Compound, Symmetry, observed, Functional, Result
rhombohedral Cd2SiO4 (cadmium orthosilicate), No. 148, -, HSE06, calculated E_g^dir 3.35 eV; calculated E_g (with SOC) 3.34 eV
monoclinic I7 K1 Rb2 Zr2, No. 15, -, HSE06, calculated E_g^dir 1.03 eV
Bi5AlTiSi5O21, P1, -, B3LYP, calculated E_g^dir 4.53 eV; D_calc 5.88 g/cm^3; energy above the convex hull of competing phases 78 meV per atom
TlIn5Zr2(BO3)8, R-3, -, r2SCAN, calculated E_g^dir 3.18 eV
2H delafossite copper aluminum oxide, -, "CuAlO2 (rhombohedral, R-3m): density 5.104 g/cm³ (X-ray)", HSE06, calculated E_g^dir 3.94 eV; D_calc 5.11 g/cm^3; energy above the convex hull of competing phases -35 meV per atom
tetragonal Lu2 O6 S7 Th2 Zn6, No. 115, -, r2SCAN, calculated E_g^dir 2.86 eV
rhombohedral Al1 Bi1 O3, No. 148, -, HSE06, calculated E_g^dir 4.40 eV
cubic Lu1 O6 Sc3, No. 206, -, HSE06, calculated E_g^dir 5.51 eV; calculated E_g (with SOC) 5.49 eV; D_calc 5.44 g/cm^3; energy above the convex hull of competing phases 20 meV per atom
double perovskite La2MgGeO6, -, -, HSE06, calculated E_g^dir 6.11 eV
monoclinic Bi14 O24 S1, No. 8, -, HSE06, calculated E_g^dir 4.08 eV; calculated E_g (with SOC) 3.66 eV; D_calc 8.31 g/cm^3; energy above the convex hull of competing phases -18 meV per atom
tetragonal Cd1 K2 Pb1 Se4, No. 121, -, HSE06, calculated E_g^dir 2.03 eV
Ba2HgSe2, P4/nmm, -, HSE06, calculated E_g^dir 1.67 eV; calculated E_g (with SOC) 0.64 eV
Al8CO4N4, P3, -, HSE06, calculated E_g^dir 4.82 eV
Mg2AlSbO6, R3, -, HSE06, calculated E_g^dir 5.58 eV; calculated E_g (with SOC) 5.48 eV
monoclinic Ba3 K1 Na5 O6, No. 11, -, PBE0, calculated E_g^dir 4.73 eV; D_calc 4.16 g/cm^3; energy above the convex hull of competing phases 21 meV per atom
K2BiNbO6, R3, -, HSE06, calculated E_g^dir 2.66 eV; calculated E_g (with SOC) 2.64 eV